Computed values

TASK predicts that interstitial H near the interface of SiO2 on relaxed Si0.25Ge0.75(001) (1.0 Å into the amorphous SiO2 from interface 2, bonded to 1 Ge + 1 Si at charge +1, bonded to 1 Si at charge -1) (remark: one site in one model; one charge is only metastable; its depth differs with its charge; the same calculation in HSE06 missed its lab check) has a defect transition level (0/-1) above E_V of Si0.25Ge0.75 of -0.11 eV. CCSD(T) with measured sublimation enthalpies and rev-vdW-DF2's formation energy of the solid gives the reaction TiCpCl3(g) + 3/2 Si2H6(g) → TiSi2(s) + CpH(g) + SiCl2(g) + 7/2 H2(g) + HCl(g) a ΔH_rxn(298 K) of 2.06 eV.